the gas-phase dissociation Co(SiCl3)(CO)3 → Co(SiCl3)(CO)2 + CO by PBE0-D3(BJ)//ωB97X-D3(BJ) (remark: not checked against measurements; the double hybrid and the other functionals disagree; a ground state's spin is unsure) => bond dissociation energy (BDE) at 0 K 1.39 eV
gas-phase dissociation Ga(allyl)2 → Ga(allyl) + allyl by CCSD(T)//ωB97X-D3(BJ) (remark: not checked against measurements) => bond dissociation energy (BDE) at 0 K 0.64 eV
the gas-phase dissociation NbO → Nb + O by PBE0-D3(BJ)//ωB97X-D3(BJ) (remark: not checked against measurements) => bond dissociation energy (BDE) at 0 K 7.33 eV
gas-phase dissociation IrCp(C4H6) → Ir(C4H6) + Cp, ligand: butadiene by r2SCAN-D4//ωB97X-D3(BJ) (remark: not checked against measurements) => bond dissociation energy (BDE) at 0 K 5.22 eV
gas-phase dissociation HfBr(NMe2)2 → Hf(NMe2)2 + Br by ωB97M-V//ωB97X-D3(BJ) (remark: not checked against measurements) => bond dissociation energy (BDE) at 0 K 4.39 eV
the gas-phase dissociation Ga(EtCp) → Ga + EtCp by r2SCAN-D4//ωB97X-D3(BJ) (remark: not checked against measurements) => bond dissociation energy (BDE) at 0 K 3.48 eV
the gas-phase dissociation HfMe(NMe2)2 → Hf(NMe2)2 + CH3 by PBE0-D3(BJ)//ωB97X-D3(BJ) (remark: not checked against measurements) => bond dissociation energy (BDE) at 0 K 3.06 eV
gas-phase NbF2 fragmenting into NbF and atomic fluorine by r2SCAN-D4//ωB97X-D3(BJ) (remark: not checked against measurements) => bond dissociation energy (BDE) at 0 K 6.57 eV
gas-phase GeCl2(CO) fragmenting into GeCl(CO) and atomic chlorine by ωB97M-V//ωB97X-D3(BJ) (remark: not checked against measurements) => bond dissociation energy (BDE) at 0 K 3.86 eV
the gas-phase dissociation ZrCl3I → ZrCl2I + Cl by PBE0-D3(BJ)//ωB97X-D3(BJ) (remark: not checked against measurements) => bond dissociation energy (BDE) at 0 K 4.85 eV
Hf(SiH3)4(g) dissociating to Hf(SiH3)3(g) and SiH3(g) by B2GP-PLYP-D3(BJ)//ωB97X-D3(BJ) (remark: not checked against measurements) => bond dissociation energy (BDE) at 0 K 2.59 eV
gas-phase SeO2Cl2 fragmenting into SeOCl2 and atomic oxygen by ωB97M-V//ωB97X-D3(BJ) (remark: not checked against measurements) => bond dissociation energy (BDE) at 0 K 2.13 eV
gas-phase HfF(OH)3 fragmenting into Hf(OH)3 and atomic fluorine by ωB97M-V//ωB97X-D3(BJ) (remark: not checked against measurements) => bond dissociation energy (BDE) at 0 K 6.95 eV
AsH(CF3)(g) dissociating to AsH(g) and CF3(g) by r2SCAN-D4//ωB97X-D3(BJ) (remark: not checked against measurements) => bond dissociation energy (BDE) at 0 K 2.40 eV
the gas-phase dissociation SiMe2(SH) → SiMe(SH) + CH3 by r2SCAN-D4//ωB97X-D3(BJ) (remark: not checked against measurements) => bond dissociation energy (BDE) at 0 K 2.29 eV
gas-phase dissociation GeCpMe3 → GeCpMe2 + CH3 by B2GP-PLYP-D3(BJ)//ωB97X-D3(BJ) (remark: not checked against measurements) => bond dissociation energy (BDE) at 0 K 3.37 eV
gas-phase dissociation HfCp2H → HfCpH + Cp by ωB97M-V//ωB97X-D3(BJ) (remark: not checked against measurements; a ground state's spin is unsure; spin-contaminated; a structure keeps a stray imaginary mode) => bond dissociation energy (BDE) at 0 K 4.86 eV
gas-phase SnOBr2 fragmenting into SnBr2 and atomic oxygen by CCSD(T)//ωB97X-D3(BJ) (remark: not checked against measurements) => bond dissociation energy (BDE) at 0 K 2.50 eV
gas-phase dissociation AlMe2(OMe) → AlMe(OMe) + CH3 by ωB97M-V//ωB97X-D3(BJ) (remark: not checked against measurements) => bond dissociation energy (BDE) at 0 K 3.62 eV
gas-phase dissociation PMe2(SMe) → PMe(SMe) + CH3 by B2GP-PLYP-D3(BJ)//ωB97X-D3(BJ) (remark: not checked against measurements) => bond dissociation energy (BDE) at 0 K 2.80 eV
gas-phase dissociation VO(OMe)3 → VO(OMe)2 + OCH3 by PBE0-D3(BJ)//ωB97X-D3(BJ) (remark: not checked against measurements) => bond dissociation energy (BDE) at 0 K 3.45 eV
gas-phase dissociation isoprene → CH2CHC(CH2)2 + H, parent molecule: 2-methyl-1,3-butadiene by PBE0-D3(BJ)//ωB97X-D3(BJ) (remark: not checked against measurements) => bond dissociation energy (BDE) at 0 K 3.67 eV
gas-phase dissociation SnMe3Et → SnMe2Et + CH3 by B2GP-PLYP-D3(BJ)//ωB97X-D3(BJ) (remark: not checked against measurements) => bond dissociation energy (BDE) at 0 K 2.92 eV
gas-phase dissociation tBuI → tBu + I, parent molecule: tert-butyl iodide by CCSD(T)//ωB97X-D3(BJ) (remark: not checked against measurements) => bond dissociation energy (BDE) at 0 K 2.30 eV